Relaxed structures from a DFT study of a Ga vacancy near the interface of Al2O3 on As-terminated In0.5Ga0.5As(001)

They can include metastable forms and reference structures, such as a clean host or a free molecule. Learned potentials proposed many of the starting structures, and made any amorphous part.

A periodic cell (Al58As56Ga23H4In24O81, charge +2, net moment 1 μB), relaxed in r2SCAN:
246
Lattice="11.849 0 0 0 11.7451 0 -0.5169 -0.4714 31.2563" pbc="T T T"
As 7.924 2.086 0.22
As 4.118 4.799 0.159
As 8.142 7.718 0.247
H 5.193 5.868 0.318
As 10.662 4.754 0.427
As 0.633 6.455 0.498
As 3.301 8.782 0.502
As 9.567 9.707 0.596
As 2.076 1.054 1.055
In 5.738 8.602 1.516
Ga 8.406 -0.006 1.637
In 5.742 3.118 1.587
In 0.075 2.801 1.754
In 11.736 8.667 1.791
Ga 2.612 5.772 1.876
Ga 9.08 5.95 1.875
As 2.108 10.071 2.222
As 3.946 1.557 2.734
As 10.042 1.361 2.984
As 7.421 4.465 3.091
As 7.122 10.209 3.102
As 4.271 7.076 3.209
As 1.386 4.308 3.404
As 10.159 7.421 3.474
Ga 2.863 8.666 4.445
In 5.479 -0.037 4.478
Ga 8.669 2.845 4.526
Ga 2.841 2.855 4.617
Ga 8.571 8.813 4.681
In 11.381 0.106 4.811
In 5.793 5.681 4.773
In 11.643 5.786 4.855
As 7.23 1.373 5.94
As 1.466 1.313 6.038
As 4.047 10.177 6.027
As 9.988 4.241 6.12
As 1.481 7.324 6.078
As 7.306 7.282 6.149
As 4.172 4.214 6.172
As 9.992 10.161 6.167
Ga 8.595 -0.058 7.542
Ga 2.777 5.77 7.54
In 5.768 2.763 7.64
In 11.662 2.793 7.559
Ga 8.666 5.769 7.6
In 5.672 8.749 7.581
In 11.678 8.684 7.615
Ga 2.739 11.581 7.601
As 10.019 1.347 8.996
As 1.404 4.298 8.995
As 4.115 7.211 9.02
As 7.298 10.201 9.032
As 4.128 1.295 9.057
As 7.308 4.312 9.068
As 10.046 7.216 9.051
As 1.385 10.166 9.09
In 11.61 -0.1 10.533
Ga 2.767 2.82 10.485
Ga 8.706 2.836 10.492
In 11.618 5.704 10.524
Ga 2.752 8.634 10.524
Ga 8.675 8.721 10.52
In 5.737 -0.124 10.598
In 5.677 5.76 10.555
As 1.368 1.407 11.948
As 7.356 1.419 11.987
As 4.11 4.243 12.016
As 10.066 4.209 12.013
As 1.355 7.176 11.971
As 7.295 7.239 11.971
As 4.165 10.052 11.967
As 10.053 10.169 12.008
Ga 2.775 -0.144 13.272
Ga 8.648 5.713 13.377
Ga 8.743 -0.013 13.461
In 5.782 2.847 13.542
Ga 2.663 5.672 13.459
In -0.203 8.66 13.488
In -0.177 2.799 13.59
In 5.744 8.646 13.585
As 4.127 1.244 14.767
As 9.961 7.134 14.845
As 1.417 10.262 14.786
As 4.003 7.109 14.902
As 7.4 10.281 14.87
As 7.316 4.42 15.033
As 10.118 1.336 15.119
As 1.385 4.253 15.117
Ga 2.846 8.859 16.239
Ga 8.773 8.779 16.286
In 5.615 -0.2 16.371
Ga 2.78 2.524 16.399
Ga 8.695 2.923 16.456
In 11.518 5.779 16.471
In -0.095 -0.232 16.605
In 5.511 5.718 16.562
As 0.75 7.976 17.462
As 6.585 7.965 17.492
H 8.43 0.319 17.731
As 4.569 3.509 17.731
As 2.114 0.587 17.783
As 7.324 1.359 17.772
As 4.658 9.586 17.842
As 10.631 9.459 17.894
As 10.007 4.482 18.239
H 1.084 7.695 18.914
Al 3.032 3.938 19.437
O 9.629 -0.268 19.743
O 1.431 4.647 19.766
O 6.904 5.878 19.813
Al -0.15 3.742 19.882
Al 6.944 7.833 19.888
O 0.009 1.953 20
Al 8.658 5.688 19.962
Al 1.591 1.059 20.097
Al 7.485 1.733 20.208
O 6.954 9.611 20.171
O 4.546 0.345 20.326
O 8.797 7.467 20.39
Al 10.427 1.013 20.518
Al 8.353 10.65 20.519
O 9.159 2.296 20.569
O 3.854 5.147 20.555
Al 5.662 10.825 20.644
O 2.773 2.491 20.655
O 6.115 2.775 20.746
Al 4.515 1.95 20.798
Al 5.507 5.729 20.87
O 7.159 0.156 20.975
Al 2.167 5.829 21.04
O 5.492 7.502 21.072
O 1.16 -0.096 21.323
O 2.67 7.521 21.367
O 11.163 3.878 21.61
O 8.764 4.93 21.592
O 0.421 6.373 21.607
Al 9.849 8.226 21.66
O -0.295 8.894 21.813
O 9.126 9.843 21.893
Al 9.373 3.308 22.044
Al 4.182 8.32 21.966
O 4.77 10.037 22.031
O 10.541 0.643 22.299
Al 1.112 7.875 22.31
O 6.263 5.114 22.415
Al 0.652 10.406 22.386
O 4.419 2.638 22.539
Al 6.193 3.311 22.5
O 2.052 4.792 22.528
O 7.821 2.556 22.695
Al 0.241 4.969 22.658
Al 2.724 3.204 22.765
Al 7.956 5.842 22.913
O 9.24 7.158 22.999
O 1.986 9.42 22.979
Al 9.754 10.806 23.234
Al -0.378 1.768 23.325
O 1.227 2.49 23.297
Al 4.792 10.979 23.602
O 10.17 2.933 23.704
O 4.149 7.713 23.677
O 5.903 0.747 23.778
O 11.403 10.585 23.883
O 8.505 -0.004 24.045
Al 7.509 1.452 24.031
O 1.262 7.363 24.021
O 3.528 0.495 24.204
O 11.445 5.21 24.347
O 7.066 6.912 24.331
O 6.104 3.179 24.359
O 8.364 4.81 24.376
O 6.139 10 24.392
Al 4.638 1.927 24.469
Al 2.668 8.545 24.472
O 9.038 9.393 24.544
O 3.196 3.228 24.661
Al 8.779 7.673 24.652
Al 5.364 7.165 24.819
O 0.134 1.183 24.907
Al 9.996 4.243 24.906
O 3.782 9.954 24.862
Al 7.725 10.425 24.97
Al 6.671 4.714 25.081
Al 1.551 2.269 25.24
O 5.018 5.473 25.291
Al 0.712 6.299 25.279
Al -0.129 11.325 25.467
Al 3.007 -0.386 25.765
O 7.922 1.668 25.815
Al 3.523 4.579 25.801
O 2.248 5.728 25.964
O 9.535 7.029 26.035
Al 5.341 9.83 26.009
O 1.326 10.555 26.098
O 2.488 8.228 26.226
O 4.936 1.942 26.295
O 0.887 3.429 26.334
O 2.44 1.188 26.404
O 5.369 8.08 26.353
O 9.864 3.461 26.484
O 10.438 0.136 26.602
Al 9.529 1.683 26.648
O 7.143 10.224 26.615
Al 6.56 2.37 26.711
O 6.824 4.142 26.737
O 0.249 7.215 26.755
Al 1.044 8.997 27.031
O 4.41 11.019 26.956
Al 10.342 7.805 27.384
O 3.49 3.817 27.454
Al 2.227 6.828 27.477
O 11.155 9.449 27.48
Al 3.513 1.988 27.573
Al 1.09 3.599 28.026
Al 5.195 7.608 28.076
O 3.895 6.421 28.204
Al 7.78 9.992 28.249
Al 10.744 11.055 28.215
Al 9.703 3.706 28.329
Al 6.775 4.874 28.33
O 8.616 8.427 28.285
O 9.348 1.948 28.416
O 6.88 1.97 28.371
O 6.626 6.621 28.464
O 1.598 5.368 28.596
O 1.782 8.353 28.556
Al 4.755 11.137 28.714
O 1.957 2.193 28.797
O 11.355 4.072 28.761
O 8.472 4.914 28.788
O 10.382 6.734 28.844
O 9.052 11.134 28.759
O 4.462 1.273 28.942
O 4.626 9.087 28.887
Al 3.718 4.807 28.957
O 6.56 11.065 29.044
O 0.186 -0.093 29.147
Al 8.48 6.819 29.112
Al 7.99 0.8 29.186
O 5.465 4.067 29.196
O 2.969 11.023 29.336
Al -0.078 5.721 29.369
Al 1.704 0.576 29.619
Al 2.928 9.253 29.554
Al 5.697 2.311 29.66
H 9.443 9.442 30.415

A periodic cell (Al58As56Ga23H4In24O81, charge +3), relaxed in r2SCAN:
246
Lattice="11.849 0 0 0 11.7451 0 -0.5169 -0.4714 31.2563" pbc="T T T"
As 7.963 2.123 0.177
As 4.15 4.895 0.189
As 8.114 7.761 0.23
H 5.217 5.97 0.343
As 10.664 4.816 0.458
As 0.631 6.53 0.507
As 3.285 8.91 0.46
As 9.499 9.778 0.528
As 2.107 0.99 1.081
In 5.717 8.751 1.486
Ga 8.382 0.046 1.619
In 5.777 3.172 1.562
In 11.74 8.854 1.63
In -0.008 2.823 1.821
Ga 2.586 5.828 1.886
Ga 9.102 6.057 1.896
As 2.111 10.386 2
As 3.995 1.583 2.753
As 10.001 1.37 3.03
As 7.429 4.535 3.09
As 7.15 10.245 3.116
As 4.197 7.219 3.207
As 1.421 4.306 3.392
As 10.258 7.561 3.434
In 5.498 -0.019 4.477
Ga 2.864 2.862 4.645
Ga 8.64 2.896 4.554
In 5.756 5.746 4.739
Ga 8.606 8.832 4.696
In 11.381 0.126 4.848
In 11.634 5.8 4.784
Ga 3.071 8.418 4.969
As 7.221 1.397 5.96
As 1.479 1.328 6.053
As 9.998 4.28 6.113
As 7.311 7.301 6.136
As 4.115 10.244 6.136
As 4.187 4.247 6.177
As 1.401 7.226 6.239
As 9.991 10.185 6.201
Ga 8.595 -0.032 7.57
In 11.661 2.817 7.566
Ga 2.789 5.709 7.643
Ga 8.66 5.787 7.606
In 5.766 2.79 7.662
In 5.735 8.746 7.662
In 11.638 8.723 7.705
Ga 2.725 11.62 7.674
As 10.02 1.375 9.006
As 4.127 7.214 9.048
As 4.134 1.327 9.092
As 1.39 4.273 9.057
As 7.312 4.332 9.081
As 10.018 7.218 9.089
As 1.387 10.183 9.134
As 7.323 10.233 9.083
Ga 2.764 2.816 10.543
Ga 8.702 2.853 10.513
In 5.731 -0.107 10.636
In 11.595 -0.077 10.562
In 11.605 5.715 10.562
In 5.682 5.764 10.592
Ga 2.759 8.635 10.556
Ga 8.673 8.731 10.573
As 1.359 1.406 11.982
As 7.355 1.437 12.006
As 10.058 4.214 12.038
As 4.109 4.251 12.043
As 1.351 7.186 11.989
As 7.288 7.249 12.003
As 4.166 10.055 11.988
As 10.053 10.183 12.036
Ga 2.766 -0.153 13.293
Ga 8.639 5.718 13.403
Ga 8.736 -0.001 13.486
Ga 2.656 5.679 13.479
In -0.204 8.67 13.514
In -0.19 2.802 13.619
In 5.776 2.853 13.572
In 5.736 8.649 13.62
As 4.114 1.242 14.771
As 1.413 10.264 14.812
As 3.99 7.114 14.92
As 9.955 7.145 14.855
As 7.392 10.291 14.886
As 7.306 4.428 15.049
As 10.106 1.338 15.139
As 1.377 4.259 15.126
Ga 8.764 8.785 16.301
Ga 2.834 8.857 16.265
In 5.596 -0.196 16.382
Ga 2.766 2.522 16.4
Ga 8.685 2.931 16.47
In 11.508 5.783 16.474
In -0.106 -0.231 16.627
In 5.491 5.715 16.579
As 0.744 7.967 17.478
As 6.573 7.965 17.486
H 8.405 0.321 17.731
As 4.561 3.492 17.717
As 2.106 0.59 17.798
As 7.299 1.362 17.766
As 10.627 9.454 17.908
As 4.653 9.586 17.853
As 9.988 4.47 18.207
H 1.075 7.683 18.928
Al 3.022 3.92 19.425
O 9.604 -0.292 19.714
O 1.419 4.602 19.796
O 6.873 5.87 19.785
Al -0.188 3.738 19.87
Al 8.627 5.666 19.928
Al 6.925 7.814 19.881
O -0.019 1.941 19.996
Al 1.569 1.062 20.11
Al 7.444 1.714 20.201
O 6.938 9.589 20.165
O 4.527 0.324 20.32
O 8.782 7.44 20.369
Al 10.385 1.005 20.479
O 9.114 2.27 20.548
O 3.857 5.145 20.491
Al 8.334 10.629 20.501
Al 5.64 10.798 20.628
O 2.777 2.481 20.681
Al 4.499 1.916 20.823
O 6.08 2.756 20.762
Al 5.489 5.719 20.856
O 7.138 0.133 20.968
Al 2.191 5.808 21.059
O 5.476 7.491 21.073
O 2.646 7.517 21.339
O 1.161 -0.076 21.367
O 11.052 3.91 21.545
O 8.689 4.886 21.538
O 0.47 6.235 21.697
Al 9.821 8.19 21.653
O -0.303 8.822 21.799
O 9.122 9.821 21.87
Al 9.35 3.292 22.019
Al 4.149 8.311 21.951
O 4.75 10.026 22.024
O 10.519 0.62 22.26
Al 1.088 7.791 22.323
O 6.23 5.096 22.41
Al 0.662 10.352 22.351
Al 6.178 3.295 22.515
O 4.406 2.587 22.584
O 2.265 4.864 22.588
O 7.802 2.53 22.693
Al 2.717 3.199 22.732
Al 0.376 4.704 22.678
Al 7.939 5.787 22.87
O 1.012 2.842 22.996
O 9.159 7.131 22.979
O 1.994 9.387 22.956
Al -0.342 1.765 23.22
Al 9.766 10.809 23.177
Al 4.793 10.952 23.598
O 10.169 2.851 23.705
O 4.125 7.694 23.662
O 5.913 0.721 23.807
O 11.397 10.556 23.837
O 8.515 -0.054 24.035
Al 7.535 1.408 24.012
O 1.23 7.392 24.06
O 3.532 0.478 24.244
O 8.384 4.764 24.317
O -0.363 5.129 24.343
O 6.083 3.197 24.378
O 7.019 6.77 24.414
O 6.142 9.949 24.353
Al 4.644 1.904 24.467
Al 2.655 8.534 24.461
O 9.029 9.314 24.54
O 0.469 1.106 24.655
O 3.079 3.136 24.688
Al 8.756 7.599 24.659
Al 5.301 7.121 24.818
Al 10.008 4.215 24.858
O 3.794 9.927 24.862
Al 7.73 10.362 24.925
Al 6.669 4.782 25.042
O 4.944 5.436 25.283
Al 0.676 6.276 25.259
Al 1.618 2.206 25.431
Al -0.032 11.338 25.358
O 7.948 1.675 25.783
Al 3.48 4.541 25.789
Al 3.045 11.321 25.789
O 2.18 5.657 25.98
O 9.542 6.969 26.033
Al 5.363 9.794 25.982
O 1.358 10.52 26.061
O 2.505 8.186 26.219
O 4.935 1.963 26.3
O 5.365 8.051 26.339
O 10.59 0.255 26.494
O 2.476 1.106 26.542
O 0.814 3.291 26.458
O 9.866 3.494 26.465
Al 9.551 1.72 26.61
Al 6.577 2.419 26.638
O 7.146 10.192 26.575
O 6.836 4.19 26.702
O 0.244 7.2 26.753
O 4.464 10.996 26.944
Al 1.04 8.967 26.988
Al 10.343 7.798 27.359
O 11.152 9.456 27.407
O 3.464 3.799 27.466
Al 2.214 6.802 27.46
Al 3.573 1.981 27.622
Al 1.089 3.575 28.121
Al 5.201 7.595 28.057
Al 10.791 11.085 28.102
O 3.89 6.416 28.194
Al 7.812 9.99 28.191
O 6.909 1.995 28.306
Al 9.713 3.728 28.296
Al 6.783 4.879 28.309
O 8.631 8.423 28.257
O 9.38 1.962 28.383
O 6.632 6.623 28.465
O 1.772 8.345 28.531
O 1.602 5.355 28.628
O 9.088 11.166 28.605
Al 4.807 11.121 28.696
O 11.346 4.079 28.814
O 8.476 4.917 28.788
O 10.386 6.745 28.843
O 1.994 2.199 28.9
O 4.657 9.084 28.866
O 4.518 1.254 28.966
Al 3.72 4.811 28.956
O 6.615 11.07 29.017
O 0.204 -0.106 29.101
Al 8.021 0.811 29.105
Al 8.485 6.822 29.096
O 5.468 4.063 29.18
O 2.997 11.017 29.294
Al -0.079 5.738 29.378
Al 2.949 9.246 29.479
Al 1.723 0.537 29.573
Al 5.76 2.314 29.623
H 9.339 9.538 30.342

A periodic cell (Al58As56Ga23H4In24O81, charge +4, net moment 1 μB), relaxed in r2SCAN:
246
Lattice="11.849 0 0 0 11.7451 0 -0.5169 -0.4714 31.2563" pbc="T T T"
As 7.937 2.093 0.234
As 4.098 4.774 0.183
As 8.036 7.822 0.203
As 10.519 4.944 0.405
H 5.173 5.833 0.393
As 0.571 6.572 0.505
As 9.52 9.748 0.622
As 3.332 9.716 0.671
As 2.632 0.314 1.065
In 5.677 8.837 1.509
In 5.725 3.055 1.607
Ga 8.376 0.025 1.667
Ga 2.517 5.773 1.829
Ga 8.873 6.066 1.868
In 11.612 8.693 1.909
In 11.28 3.13 2.038
As 4.057 1.411 2.848
As 7.322 4.501 3.103
As 4.059 7.28 3.071
As 1.381 10.311 3.116
As 9.912 1.288 3.189
As 7.171 10.212 3.174
As 1.383 4.214 3.317
As 10.057 7.361 3.515
Ga 8.56 2.887 4.603
In 5.606 5.821 4.617
Ga 2.677 8.746 4.566
In 5.522 11.666 4.564
Ga 2.756 2.738 4.651
In 11.576 11.592 4.676
In 11.636 5.737 4.815
Ga 8.562 8.807 4.767
As 7.173 1.395 6.022
As 1.341 1.341 6.106
As 4.095 4.262 6.079
As 9.939 4.273 6.136
As 1.395 7.282 6.131
As 7.182 7.282 6.122
As 4.011 10.192 6.089
As 9.951 10.232 6.185
Ga 2.686 -0.105 7.604
Ga 8.563 -0.029 7.572
In 5.667 2.843 7.613
In 11.591 2.829 7.593
Ga 2.717 5.754 7.558
Ga 8.577 5.805 7.572
In 11.583 8.713 7.605
In 5.62 8.76 7.614
As 9.975 1.367 9.03
As 1.351 4.314 9.029
As 4.064 7.21 9.03
As 9.963 7.241 9.039
As 7.255 10.219 9.045
As 4.071 1.353 9.053
As 7.252 4.334 9.053
As 1.34 10.175 9.062
In 11.575 -0.099 10.526
Ga 2.717 2.848 10.509
Ga 8.644 2.866 10.49
In 11.554 5.755 10.509
Ga 2.702 8.67 10.507
Ga 8.621 8.742 10.531
In 5.673 -0.084 10.569
In 5.633 5.775 10.562
As 1.332 1.405 11.946
As 4.125 10.081 11.95
As 7.292 1.438 11.968
As 10.02 4.241 11.99
As 4.077 4.258 12.03
As 1.308 7.218 11.95
As 7.255 7.251 11.974
As 10.017 10.181 12.009
Ga 2.742 -0.119 13.278
Ga 8.677 0.006 13.425
Ga 2.628 5.729 13.422
Ga 8.614 5.733 13.378
In -0.222 2.822 13.543
In 11.602 8.677 13.502
In 5.751 2.864 13.564
In 5.704 8.684 13.564
As 4.117 1.223 14.791
As 9.934 7.141 14.85
As 1.433 10.245 14.799
As 3.977 7.144 14.872
As 7.375 10.29 14.856
As 10.037 1.38 15.045
As 1.323 4.324 15.036
As 7.305 4.433 15.029
Ga 2.812 2.723 16.246
Ga 2.844 8.838 16.27
Ga 8.73 8.778 16.278
In 5.635 -0.201 16.408
In 11.549 11.444 16.438
Ga 8.669 2.946 16.483
In 5.492 5.759 16.512
In 11.481 5.793 16.49
As 0.728 7.98 17.477
As 6.574 7.968 17.499
As 1.672 0.988 17.612
H 8.441 0.337 17.745
As 4.581 3.567 17.657
As 7.327 1.369 17.8
As 10.599 9.459 17.89
As 4.665 9.563 17.864
As 10.026 4.459 18.253
H 1.037 7.715 18.935
Al 3.073 3.942 19.406
O 9.655 -0.261 19.743
O 1.465 4.637 19.762
O 6.928 5.877 19.806
Al -0.109 3.733 19.895
Al 6.969 7.828 19.899
O 0.058 1.939 19.993
Al 8.679 5.685 19.971
Al 1.644 1.043 20.081
Al 7.505 1.731 20.249
O 6.987 9.608 20.164
O 4.564 0.307 20.297
O 2.835 2.422 20.447
O 8.828 7.464 20.38
Al 10.46 1.015 20.521
O 3.883 5.125 20.548
Al 8.386 10.648 20.524
O 9.19 2.296 20.569
O 6.096 2.747 20.748
Al 5.696 10.81 20.661
Al 4.511 1.901 20.823
Al 5.528 5.727 20.867
O 7.184 0.146 20.992
Al 2.196 5.811 21.038
O 5.513 7.5 21.065
O 1.239 -0.155 21.251
O 2.699 7.501 21.361
O 11.199 3.863 21.618
O 8.787 4.931 21.599
O 0.445 6.368 21.597
Al 9.895 8.217 21.652
O -0.25 8.889 21.801
O 9.175 9.837 21.882
Al 9.394 3.309 22.046
Al 4.201 8.312 21.969
O 4.798 10.027 22.035
O 10.613 0.653 22.293
Al 1.148 7.862 22.313
O 6.279 5.107 22.407
Al 0.71 10.395 22.365
O 4.377 2.639 22.53
Al 6.189 3.308 22.491
O 2.064 4.793 22.543
O 7.828 2.552 22.669
Al 0.247 4.985 22.663
Al 7.975 5.856 22.919
Al 2.76 3.269 22.951
O 9.31 7.143 22.986
O 2.033 9.4 22.974
Al 9.806 10.789 23.232
Al -0.355 1.784 23.354
O 1.274 2.468 23.354
Al 4.821 10.963 23.607
O 10.179 2.941 23.706
O 4.18 7.691 23.673
O 5.924 0.744 23.75
O -0.38 10.598 23.864
O 8.546 -0.004 24.014
Al 7.536 1.44 24.008
O 1.297 7.347 24.027
O 3.559 0.484 24.223
O 6.109 3.159 24.339
O 7.119 6.972 24.26
O 8.367 4.812 24.387
O -0.375 5.202 24.36
O 6.189 10.004 24.378
Al 4.675 1.899 24.492
Al 2.706 8.526 24.483
O 9.105 9.407 24.524
Al 8.834 7.687 24.626
O 3.244 3.239 24.73
Al 5.428 7.161 24.788
Al 10.009 4.252 24.913
O 3.821 9.934 24.861
O 0.118 1.198 24.954
Al 7.777 10.427 24.955
Al 6.696 4.656 25.096
Al 1.552 2.251 25.305
O 5.083 5.473 25.296
Al 0.749 6.29 25.294
Al -0.097 11.31 25.468
O 7.951 1.65 25.8
Al 3.051 11.34 25.777
Al 3.589 4.599 25.853
O 2.289 5.719 25.981
O 9.574 7.03 26.013
Al 5.402 9.813 25.993
O 1.361 10.546 26.108
O 2.524 8.219 26.245
O 4.976 1.931 26.307
O 5.425 8.063 26.326
O 2.475 1.172 26.432
O 0.915 3.428 26.384
O 9.895 3.447 26.48
O 10.444 0.091 26.594
Al 9.566 1.659 26.634
O 7.202 10.212 26.6
Al 6.604 2.326 26.733
O 6.85 4.098 26.748
O 0.285 7.201 26.772
O 4.502 11.039 26.907
Al 1.086 8.985 27.057
Al 10.37 7.796 27.374
O 3.551 3.818 27.489
Al 2.261 6.812 27.501
O 11.197 9.429 27.494
Al 3.562 1.993 27.58
Al 5.246 7.588 28.043
Al 1.109 3.609 28.073
O 3.938 6.405 28.217
Al 7.817 9.983 28.24
Al 10.763 11.031 28.211
Al 9.735 3.687 28.315
Al 6.818 4.843 28.336
O 8.641 8.419 28.272
O 9.384 1.927 28.404
O 6.921 1.96 28.394
O 6.667 6.591 28.437
O 1.604 5.374 28.616
O 1.835 8.32 28.59
Al 4.816 11.143 28.661
O 1.99 2.195 28.814
O 11.368 4.066 28.812
O 8.51 4.895 28.787
O 10.391 6.728 28.834
O 4.696 9.085 28.828
O 9.088 11.114 28.779
O 4.501 1.269 28.948
Al 3.797 4.796 28.993
O 6.606 11.073 29.028
O 0.199 -0.094 29.134
Al 8.496 6.816 29.095
O 2.984 11.012 29.122
Al 8.027 0.779 29.196
O 5.517 4.059 29.24
Al -0.067 5.739 29.365
Al 1.75 0.531 29.476
Al 3.015 9.261 29.509
Al 5.738 2.295 29.681
H 9.455 9.49 30.46

A periodic cell (Al58As56Ga23H4In24O81, net moment 1 μB), relaxed in r2SCAN:
246
Lattice="11.849 0 0 0 11.7451 0 -0.5169 -0.4714 31.2563" pbc="T T T"
As 0.789 0.674 0.208
As 7.926 2.046 0.241
As 4.146 4.627 0.182
As 10.624 4.821 0.308
As 0.66 6.452 0.262
As 8.032 7.805 0.251
H 5.227 5.679 0.371
As 9.592 9.697 0.599
As 3.485 10.477 0.969
In 11.822 2.786 1.511
In 5.589 8.87 1.636
Ga 8.526 -0.002 1.715
In 11.722 8.504 1.71
In 5.723 2.918 1.789
Ga 2.553 5.657 1.762
Ga 9.029 5.962 1.799
As 1.73 9.983 2.793
As 4.034 1.349 2.984
As 10.13 1.385 3.029
As 7.483 4.414 3.053
As 4.177 7.103 3.056
As 7.254 10.217 3.2
As 1.432 4.124 3.271
As 10.182 7.317 3.439
In 0.039 11.668 4.359
Ga 2.896 8.605 4.534
In 5.658 0.055 4.573
Ga 3.021 2.832 4.636
Ga 8.77 2.834 4.552
In 5.843 5.761 4.602
In 11.757 5.681 4.721
Ga 8.738 8.828 4.7
As 1.548 1.33 6.015
As 7.39 1.391 6.041
As 4.179 10.162 6.028
As 10.251 10.27 6.001
As 4.263 4.332 6.136
As 10.086 4.253 6.117
As 1.51 7.236 6.081
As 7.374 7.292 6.093
Ga 8.816 -0.05 7.48
In -0.095 2.768 7.508
Ga 8.729 5.785 7.549
In -0.119 8.713 7.533
Ga 2.827 11.586 7.536
In 5.831 2.824 7.594
Ga 2.865 5.786 7.558
In 5.772 8.75 7.567
As 4.201 1.325 9.019
As 10.138 1.361 9.016
As 1.476 4.292 8.981
As 4.198 7.239 9.034
As 10.113 7.244 9.011
As 1.467 10.16 9.047
As 7.441 10.22 8.975
As 7.388 4.333 9.059
In -0.136 -0.11 10.51
In 5.837 -0.105 10.511
Ga 2.835 2.827 10.464
Ga 8.78 2.847 10.471
In -0.164 5.723 10.471
In 5.75 5.77 10.541
Ga 2.823 8.665 10.505
Ga 8.751 8.738 10.488
As 1.438 1.418 11.947
As 4.247 10.099 11.936
As 7.417 1.431 11.972
As 10.127 4.244 11.998
As 4.166 4.261 12.011
As 1.411 7.193 11.952
As 7.361 7.263 11.961
As 10.124 10.185 12.001
Ga 2.847 -0.121 13.262
Ga 8.799 -0.002 13.443
Ga 2.709 5.692 13.443
Ga 8.7 5.738 13.368
In 5.83 2.856 13.519
In -0.148 8.666 13.472
In -0.129 2.818 13.563
In 5.796 8.671 13.55
As 4.17 1.276 14.778
As 1.473 10.275 14.771
As 4.049 7.139 14.889
As 10.007 7.156 14.854
As 7.45 10.293 14.867
As 7.348 4.442 15.026
As 10.155 1.366 15.111
As 1.415 4.273 15.116
Ga 2.884 8.876 16.235
In 5.655 -0.189 16.349
Ga 8.814 8.798 16.298
Ga 2.802 2.55 16.401
Ga 8.718 2.947 16.448
In 11.543 5.793 16.486
In -0.056 -0.213 16.573
In 5.541 5.744 16.555
As 0.788 7.992 17.474
As 6.612 7.985 17.52
H 8.436 0.354 17.741
As 2.125 0.615 17.787
As 7.328 1.391 17.759
As 4.543 3.565 17.771
As 4.691 9.616 17.847
As 10.677 9.488 17.9
As 9.987 4.524 18.264
H 1.128 7.723 18.928
Al 2.98 3.971 19.464
O 9.579 -0.25 19.763
O 1.376 4.675 19.806
Al -0.193 3.752 19.909
O 6.847 5.901 19.861
Al 6.888 7.838 19.931
O -0.028 1.96 19.996
Al 8.609 5.706 19.997
Al 1.551 1.054 20.092
Al 7.44 1.746 20.195
O 6.905 9.605 20.228
O 4.478 0.342 20.348
O 8.755 7.483 20.412
Al 10.376 1.045 20.518
Al 8.3 10.664 20.533
O 9.108 2.33 20.551
O 3.788 5.164 20.606
O 2.722 2.502 20.66
O 6.069 2.787 20.73
Al 5.589 10.813 20.65
Al 4.468 1.958 20.784
O 7.094 0.168 20.95
Al 5.441 5.747 20.913
Al 2.092 5.835 21.105
O 5.415 7.512 21.13
O 1.127 -0.134 21.294
O 2.59 7.507 21.489
O 11.124 3.859 21.642
O 8.707 4.947 21.627
O 0.349 6.373 21.696
Al 9.816 8.236 21.68
O -0.333 8.881 21.876
O 9.103 9.865 21.895
O 4.694 10.023 22.048
Al 9.311 3.317 22.051
Al 4.105 8.302 22.077
O 10.479 0.728 22.3
O 6.205 5.117 22.44
Al 0.637 10.391 22.389
O 4.385 2.634 22.523
Al 6.148 3.314 22.486
Al 1.032 7.84 22.478
O 1.972 4.762 22.565
O 7.768 2.547 22.679
Al 0.167 4.961 22.716
Al 2.692 3.191 22.774
Al 7.884 5.879 22.951
O 9.226 7.155 23
O 1.9 9.386 23.095
Al 9.72 10.852 23.224
O 1.217 2.416 23.32
Al 11.394 1.832 23.361
Al 4.755 10.957 23.609
O 10.079 2.985 23.716
O 5.865 0.72 23.767
O 4.056 7.703 23.791
O 11.386 10.706 23.838
O 8.443 0.006 24.015
Al 7.447 1.465 24.038
O 3.505 0.482 24.163
O 1.13 7.337 24.215
O 6.073 3.134 24.338
O 7.048 7.039 24.298
O 8.271 4.837 24.415
O 11.411 5.157 24.405
O 6.095 9.976 24.392
Al 4.611 1.911 24.465
O 9.03 9.421 24.547
O 3.199 3.26 24.647
Al 8.782 7.701 24.64
Al 2.525 8.564 24.648
Al 9.913 4.275 24.949
Al 5.351 7.177 24.865
O 3.738 9.94 24.905
O -0.021 1.349 25.018
Al 7.685 10.429 24.953
Al 6.624 4.615 25.131
Al 1.52 2.339 25.235
O 5.053 5.466 25.311
Al -0.144 -0.33 25.422
Al 0.701 6.125 25.463
Al 2.994 -0.34 25.728
O 7.88 1.641 25.825
Al 3.526 4.597 25.835
O 9.618 6.958 25.937
O 2.385 5.876 26.003
Al 5.302 9.833 26.024
O 1.332 10.673 25.973
O 2.439 1.251 26.332
O 4.933 1.883 26.282
O 0.976 3.611 26.28
O 5.289 8.091 26.414
O 2.202 8.388 26.43
O 10.316 0.039 26.512
O 9.813 3.438 26.492
Al 9.5 1.657 26.639
O 7.098 10.244 26.597
Al 6.535 2.292 26.787
O 6.776 4.062 26.773
O 4.369 11.022 26.967
O 0.213 6.65 27.161
O 11.124 9.256 27.325
Al 10.318 7.668 27.367
Al 1.121 9.516 27.436
O 3.535 3.795 27.45
Al 3.508 1.978 27.566
Al 2.165 6.933 27.572
Al 1.094 3.587 28.013
Al 10.636 10.848 28.026
Al 5.15 7.616 28.159
O 8.515 8.394 28.206
Al 7.718 9.963 28.233
O 3.835 6.467 28.293
O 6.881 1.932 28.437
O 9.373 1.897 28.416
Al 9.668 3.683 28.378
Al 6.721 4.838 28.356
O 0.48 11.106 28.41
O 6.568 6.588 28.468
O 11.342 4.113 28.635
O 1.865 2.093 28.668
O 1.733 5.215 28.679
Al 4.716 11.128 28.732
O 9.04 11.072 28.731
O 8.414 4.883 28.781
O 1.743 8.396 28.796
O 4.447 1.269 28.938
O 10.226 6.739 28.889
Al 3.615 4.81 28.987
Al -0.068 5.824 29.018
O 4.595 9.079 29.016
O 6.531 11.035 29.041
Al 7.994 0.757 29.243
O 5.425 4.042 29.221
Al 8.388 6.829 29.15
O 2.943 10.997 29.285
Al 1.54 0.442 29.412
Al 5.664 2.3 29.727
Al 2.931 9.258 29.819
H 9.452 9.447 30.415
